Q: What does dielectric-dependent range-separated hybrid r2SCAN give for Al adatom on freestanding monolayer 1T-ZrSe₂ (remark: a shallow level, mostly set by the cell's size; depends on the cell's size; such values missed their lab check)?
A: The transition level ε(+1/0) measured from the VBM is 1.28 eV, the transition level ε(+1/0) measured down from the CBM is 0.54 eV and the (+1/0) transition level referenced to vacuum is -5.22 eV.

Q: What does binary-encounter-Bethe (BEB) theory on Hartree-Fock orbitals with an ωB97M-V threshold give for gaseous Pd(O2CH)2 (name: bis(formato)palladium) (remark: not checked against measurements; Hartree-Fock's electronic state may differ from DFT's)?
A: The maximum total electron ionization cross section σ_max is 13.2 Å² and the electron energy at which the ionization cross section peaks is 98 eV.

Task: estimate the harmonic transition-state theory on r2SCAN+rVV10//rev-vdW-DF2 result for the CH₂CHCH₂* + O* → CH₂CHCH* + OH* step on the (111) surface of Ir (remark: the same calculation in rev-vdW-DF2 missed its lab check on barriers; a lower path, on which other bonds change too, may exist).
Answer: log10 of the forward reaction rate per site in s⁻¹ at unit coverages and 200 °C -1.8, log10 of the forward reaction rate per site in s⁻¹ at unit coverages and 300 °C 0.7, log10 of the forward reaction rate per site in s⁻¹ at unit coverages and 400 °C 2.5 and log₁₀(k_−1/s⁻¹), reverse step, per site with θ = 1 for each reacting adsorbate, T = 300 °C 2.0

Task: estimate the r2SCAN+rVV10 result for a free-standing (010) slab of antipolar orthorhombic (Pbca) HfO₂ with 6 cation layers (indexing cell 10.0 × 5.2 × 5.0 Å, biaxial strain: -3%, adsorbates: none) (remark: not checked against measurements).
Answer: average bond length in cation layer 1 from the surface (averaged over both surfaces) 2.030 Å, average bond length in cation layer 2 from the surface (averaged over both surfaces) 2.108 Å and average bond length in cation layer 3 from the surface (averaged over both surfaces) 2.114 Å

Q: What does ωB97M-V//ωB97X-D3(BJ) give for the gas-phase dissociative electron attachment e⁻ + SiH3Et → SiH3 + C2H5⁻ (remark: not checked against measurements)?
A: The 0 K thermochemical threshold energy is 3.87 eV.

Q: What does RPBE ΔSCF on r2SCAN+rVV10 geometries give for a surface Ti atom (bonded to 5 N, and to Cl of the adsorbate; 0.1 Å below the adsorbate-free surface's top heavy atom; one of 2 alike) beside intact adsorbed SiH2Cl2 on bare TiN(100) (coverage 0.86 per nm²) (remark: its lab check passed, but had no case like this; at best metastable, as a reacted form is lower)?
A: The titanium 2p3/2 core-electron binding energy shift (ΔCEBE) from the same level in the substrate is -0.02 eV.

Task: estimate the PBEsol result for the band of the Hf-O stretch of O bonded to Hf and three Mg (mixed with the skeletal bend at Mg bonded to six O; bend of OH bonded to three Mg; one mode per cell) at the reacting site after the step O-H* + HfCl4 → O-HfCl3* + HCl on hydroxylated MgO(111), with 13.1 bridging OH per nm² (cell area 0.9 nm²) (remark: not checked against measurements; the product may have lower forms; rough, from few k-points).
Answer: per-cell infrared absorption intensity summed over x and y in the surface plane 450 km/mol

Q: What does scalar-relativistic r2SCAN give for an isolated As⁰–Nb⁰ atom pair (lowest electronic state found, positive when Nb carries the partial positive charge)?
A: The dipole at 0.3 Å internuclear separation is -2.13 D, the dipole at 0.35 Å internuclear separation is 0.62 D, the dipole at 0.4 Å internuclear separation is 1.37 D, the dipole at 0.45 Å internuclear separation is 0.73 D, the dipole at 0.5 Å internuclear separation is 4.05 D and the dipole at 0.6 Å internuclear separation is 3.07 D.

Q: What does PBE0-D3(BJ)//ωB97X-D3(BJ) (ωB97X-V for some structures) give for the product complex of the gas-phase ligand exchange MoOF4 + Al(CH3)2Cl → MoOClF3 + Al(CH3)2F (singlet) (remark: not checked against measurements)?
A: The ΔH_298 with respect to the isolated reactants is -106.7 kJ mol⁻¹.

Q: What does rev-vdW-DF2//PBE0-D3(BJ) give for the gas-phase reaction AlH2(MeCp) → AlH3 + cyclo[C(CH2)CHCHCHCH] (remark: the same calculation in ωB97M-V missed its lab check)?
A: The molar reaction enthalpy at 298 K is 187.4 kJ mol⁻¹.

Q: What does r2SCAN+rVV10 give for the reaction SiH4(g) + H* → SiH3* + H2(g) (exchange with a surface group; the molecule's Si atom gives one of its own H atoms to the leaving group, and takes the surface's) at a surface Ga atom on GaN(0001):H (θ(H) = 3/4, in-plane cell area 1.05 nm²) (remark: not checked against measurements; the saddle covers only part of the step)?
A: The ΔE‡ (from the adsorbed state) is 1.03 eV, the relative energy of the transition state (zero = separated reactants) is 0.42 eV and the reverse barrier from the adsorbed products is 0.82 eV.

Task: estimate the r2SCAN+rVV10//rev-vdW-DF2 result for Nb(N(CH₃)₂)5 → Nb(N(CH₃)₂)4 + N(CH₃)₂ (all species adsorbed, NbSi₂(101̄2), Si termination) (remark: the same calculation in rev-vdW-DF2 missed its lab check; an earlier saddle may be higher).
Answer: energy barrier for the surface reaction from the adsorbed initial state 0.14 eV and apparent activation energy relative to the gas-phase reactant -0.86 eV

Q: What does binary-encounter-Bethe (BEB) theory on Hartree-Fock orbitals with an ωB97M-V threshold give for gaseous TeMe(SMe) (name: (methanethiolato)(methyl)tellurium) (remark: not checked against measurements)?
A: The electron-impact total ionization cross section (TICS) at 70 eV is 14.8 Å², the electron-impact total ionization cross section (TICS) at 100 eV is 13.9 Å², the electron-impact total ionization cross section (TICS) at 200 eV is 10.4 Å², the electron-impact total ionization cross section (TICS) at 500 eV is 5.82 Å² and the electron-impact total ionization cross section (TICS) at 1000 eV is 3.46 Å².

Task: estimate the r2SCAN ΔSCF on r2SCAN+rVV10 geometries result for an N atom (bonded to 2 C and Ta; N-C 1.45 to 1.46 Å, N-Ta 1.98 Å) of intact adsorbed Ta(NMe2)5 on clean CoSi₂(111) surface with Si–Co–Si trilayer termination (adsorbed at an areal density of 0.91/nm²) (remark: its lab check passed, but had no case like this; at best metastable, as a reacted form is lower; the hole is probably overscreened in this small cell; a charge-transfer final state, so the main line may lie higher).
Answer: N 1s binding energy (referenced to the Fermi level, calibrated to one measured line) 399.14 eV

Task: estimate the HSE06 (relaxed in HSE06) result for the N-for-O substitution in amorphous In-Ga oxide with 1 In to every 1 Ga (at an O position whose bonds measured 1.88 and 1.90 Å to Ga and 2.18 Å to In before the defect was introduced) (remark: a learned potential made the glass; not checked against measurements, and a related check on crystals missed; one site in one model; may include the glass's own relaxation).
Answer: effective two-electron correlation energy (U_eff) -0.83 eV

Task: estimate the DD-RSH-CAM result for a chromium-on-molybdenum substitution in 2H-molybdenum(IV) selenide (remark: less sure for a partly filled d or f shell; this method missed its lab check).
Answer: transition level ε(0/-1) measured from the VBM 0.79 eV and transition level ε(0/-1) measured down from the CBM 0.59 eV

Q: What does LDA give for monoclinic (P21/c) HfO2 with Y on 6.25% of the cation sites and compensating vacancies on 1.56% of the O sites (clamped to the polar phase's (001) plane at +3% biaxial strain, in its own lowest orientation, one quasi-random Hf30Y2O63 cell) (remark: not checked against measurements)?
A: The direction-averaged clamped-strain static permittivity is 17.6, the clamped out-of-plane static permittivity, with the long and twofold axes both in the film plane is 19.4, the average high-frequency dielectric constant ε_∞ is 4.89, the minimum principal value of the static relative permittivity tensor at fixed strain is 15.1, the intermediate principal static dielectric constant at constant strain is 18.2 and the largest eigenvalue of the static dielectric tensor at fixed strain is 19.5.

Q: What does transition-state theory on rev-vdW-DF2//r2SCAN+rVV10 give for the reaction O-H* + InCl3 → O-InCl2* + HCl (first ligand exchange) on α-cristobalite SiO2(101) with 4.9 single silanols per nm² (1.63 nm² cell) (remark: r2SCAN+rVV10 missed its lab check on barriers; the products lie above the transition state)?
A: The log10 of the reaction rate per free site (s⁻¹) from the gas phase at 1 Torr and 400 °C is 4.1, the log10(k/s⁻¹) from the adsorbed state at 100 °C is 4.1, the log10(k/s⁻¹) from the adsorbed state at 200 °C is 5.8, the log10(k/s⁻¹) from the adsorbed state at 300 °C is 6.9 and the log10(k/s⁻¹) from the adsorbed state at 400 °C is 7.6.

Q: What does r2SCAN+rVV10 give for WCl5 adsorbed on a full inhibitor layer of bis(dimethylamino)dimethylsilane (bound by SiMe2(NMe2)2 + H* → SiC4H12N* + C2H7N; 1.8 per nm²), less one molecule per cell, on a-Al₂O₃ (7.2 OH/nm²) (1.11 nm² supercell) (remark: one patch of a glass that a learned potential made; the slab has a lower form)?
A: The nearest-neighbour distance from the molecule's Cl to surface H is 2.50 Å, the nearest-neighbour distance from the molecule's W to surface O is 2.11 Å, the z-position of the precursor W relative to the top heavy atom of the undisturbed layer is -0.3 Å and the net Bader charge of the adsorbed molecule is -0.17 e.

Q: What does HSE06 on r2SCAN geometries give for an O atom (bonded to 2 In and 1 Ga; 3.18 Å from the defect) at an O vacancy (charge +2; the missing O was bonded to 2 In, 1 Ga and 1 Zn; nearest metals Zn at 1.9 Å, In at 2.3 Å, In at 2.5 Å, Ga at 2.5 Å and Ga at 3.6 Å) in a-InGaZnO (In:Ga:Zn = 10:1:1) (remark: such values missed their lab check; a learned potential made the glass)?
A: The ¹⁷O quadrupole coupling C_Q (eQV_zz/h) is 5.59 MHz.

Q: What does r²SCAN give for a vacancy in Mo (molybdenum) (Im3̄m, #229) (remark: not checked against measurements)?
A: The ΔV_m is 0.2 Å³, the attempt frequency from Vineyard theory is 16 THz and the modulus of the transition state's imaginary vibrational frequency is 1.6 THz.

Q: What does LDA give for Hf₀.₅Zr₀.₅O₂:Sc (Pca2₁, 6.25% cation-site substitution, 1.56% of O sites vacant for charge balance) ((001) layer under equibiaxial strain of 0%, one Hf₁₅Zr₁₅Sc₂O₆₃ special quasi-random cell, domain-wall-free switching through Pbcm with oxygen displaced across the cation layers) (remark: the same calculation in r2SCAN+rVV10 missed its lab check; real films switch at far lower fields)?
A: The intrinsic coercive field for forward switching, from the steepest slope of the energy path is 18.2 MV/cm and the theoretical intrinsic coercivity from the steepest slope of the polarization-reversal path, backward is 17.7 MV/cm.

Q: What does r²SCAN give for a Σ = 17 [001] symmetrical tilt boundary on the (410) plane of b.c.c. W (remark: this method missed its lab check)?
A: The σ_GB (grain boundary energy) is 2.733 J m⁻² and the boundary excess volume V_xs per unit area is 0.30 Å.

Q: What does LAK on r2SCAN geometries give for an In atom (bonded to 6 O; 2.64 Å from the defect) at interstitial H (charge +1; as a hydroxyl; nearest metals Zn at 2.3 Å, In at 2.5 Å, Zn at 2.6 Å, In at 2.6 Å and In at 2.8 Å) in amorphous In-Ga-Zn oxide (In:Ga:Zn = 2:2:1) (remark: such values missed their lab check, which had only other elements; a learned potential made the glass)?
A: The ¹¹⁵In C_Q is 146 MHz.

Task: estimate the transition-state theory on r2SCAN+rVV10 result for the reaction Si-H* + HfCp(OMe)3 → Si-Hf(C5H5)(OMe)2* + MeOH (HfCp(OMe)3 = (cyclopentadienyl)trimethoxohafnium) on H-passivated Si(100)-2×1 with each dimer atom bonded to one H (1.18 nm² periodic slab, gas held at 10 Pa) (remark: this method missed its lab check on sticking probabilities; with estimated vibrations).
Answer: lg(r_net / s⁻¹) per site, competing pathways excluded, T = 150 °C -12.1, lg(r_net / s⁻¹) per site, competing pathways excluded, T = 250 °C -10.6, lg(r_net / s⁻¹) per site, competing pathways excluded, T = 350 °C -9.6 and lg(r_net / s⁻¹) per site, competing pathways excluded, T = 450 °C -8.8

Task: estimate the PBEsol result for copper interstitial migration in diamond (carbon) (path: the lowest for long-range travel, charge 0) (remark: a rival form or path lies close; the same calculation in r2SCAN missed its lab check).
Answer: activation volume for migration (positive when the barrier increases with pressure) -0.9 Å³, biaxial strain sensitivity of the activation energy for migration, (001) plane, tension positive, signed minimum over orientations 32 meV/%, maximum ∂E_m/∂ε_biax over orientations, (001) plane, tensile strain positive 52 meV/%, smallest signed change in migration barrier per unit tensile strain over all orientations, uniaxial stress along [110] -170 meV/% and max. dE_m/dε over orientations (uniaxial stress ∥ [110], tensile ε > 0) 202 meV/%

Task: estimate the a collision-limit estimate on ωB97M-V//PBE0-D3(BJ) result for the gas-phase reaction Ti(GeH3)Cl3 → TiCl3 + GeH3 (remark: not checked against measurements; unsure, as CCSD(T) disagrees).
Answer: common logarithm of an upper bound on the high-pressure-limit rate constant in s⁻¹ at 200 °C 2.7, common logarithm of an upper bound on the high-pressure-limit rate constant in s⁻¹ at 300 °C 5.4 and common logarithm of an upper bound on the high-pressure-limit rate constant in s⁻¹ at 400 °C 7.2

Q: What does r2SCAN+rVV10 give for a C atom (in CH3; bonded to 3 H, and to In of the surface) of reacted (3-dimethylaminopropyl)dimethylindium (split into C6H15InN (on O) and CH3 (on In)) on clean a-InGaZnO₄ slab (adsorbed at an areal density of 0.86/nm²) (remark: one small patch, and a learned potential made the glass; other products may be lower)?
A: The C–H bond length is 1.09 Å, the C–In bond length to the surface is 2.17 Å and the vertical distance above the highest heavy atom of the adsorbate-free surface is 0.8 Å.

Task: estimate the r2SCAN molecular dynamics result for the Ge primary knock-on atom (PKA) in Ge (germanium) (Fd3̄m, #227) (struck atom bonded to 4 Ge, 13.1 eV transferred, single event, 144 atoms per cell, 0 K, initial momentum along [-1 -0.48 0.9], 16° off the direction to a bonded atom, Ge lying 2.4 Å downrange at a lateral offset of 0.7 Å).
Answer: recoil atom kinetic energy after 59.84 fs 1.06 eV, recoil atom kinetic energy after 91.49 fs 0.32 eV, recoil atom kinetic energy after 134.33 fs 0.05 eV, recoil atom kinetic energy after 201.83 fs 0.27 eV, recoil atom kinetic energy after 301.31 fs 0.57 eV and recoil atom kinetic energy after 443.45 fs 0.03 eV

Q: What does B2GP-PLYP-D3(BJ)//ωB97X-D3(BJ) give for the gas-phase dissociation Ir(OMe)3 → Ir(OMe)2 + OCH3 (remark: not checked against measurements; a ground state's spin is unsure)?
A: The bond strength (BDE, 0 K) is 2.83 eV.

Q: What does RPBE give for the 1/2⟨110⟩ pure edge dislocation in Ni (nickel) (Fm3̄m, #225) (dislocation with b = 1/2⟨110⟩ lying along ⟨112⟩ in the (111) slip plane, periodic dipole model, 22 Å between cores) (remark: not checked against measurements; includes a splitting whose width the cell sets)?
A: The core energy for a core radius of one Burgers vector is 0.140 eV/Å.

Task: estimate the LAK + Landauer transport result for the asymmetric 46.4° grain boundary (12 -11 5)/(16 -3 -5) (Σ29) in fcc Cu (remark: the same calculation in r2SCAN missed its lab check).
Answer: specific resistance (resistance × area) 0.185 fΩ m², mean electron reflectivity seen from the (12 1̄1 5) grain 17.8 %, mean electron reflectivity seen from the (16 3̄ 5̄) grain 17.0 % and G/A (Landauer) 0.9403 ×10¹⁵ S/m²